In8Sr4O15N (space group Pm)
functional: PBEsol
largest spin moment on one atom: 0.668 μB

Fe3Pt2Pd (space group P2/m)
functional: PBEsol
volume: 13 Å³/atom

Ir3Hf2Mg (space group P4/mmm)
functional: PET-OMAD-S (machine-learned potential)
remark: doubtful: it relaxed to a cell whose proportions differ from the given one's by over 8%
energy of formation: -0.8 eV/atom

Co5Fe2Ti (space group I4/mmm), neutral V_Co defect (14-fold site), 32-atom simulation cell, with respect to the elemental phases
functional: r²SCAN
remark: doubtful
defect formation energy: 2.1 eV

TiBaO3 (space group C2221), Rb_Ba defect (site 2 of 2), on 1 of 6 sublattice sites
functional: PBEsol
net spin moment of the cell: 0.904 μB
largest spin moment on one atom: 0.159 μB

Y3Rh4In7 (space group P-1), neutral Y-on-Rh antisite (9-fold site), 28-atom cell
functional: r²SCAN
density of states within about 0.4 eV of the Fermi level: 0.492 states/eV per atom

MgGaAs (space group C2)
functional: r²SCAN+D3(BJ)-ATM
energy of formation: -0.4 eV/atom

BiGaNi5 (space group P4/mmm), In_Bi defect, on 1 of 4 sublattice sites
functional: MACE-MPA-0 (machine-learned potential)
substitution energy: -0.3 eV